DFT results

- sapphire (Al₂O₃), nearest-neighbor La_Al–Zr_Al pair, charge +2, spin 1/2, about C1 symmetry, nucleus: O with 4 Al at 1.88 to 2.24 Å and 1 O at 2.09 Å, with the most spin: HSE06 net p spin on the atom (in its PAW sphere) 0.449 electrons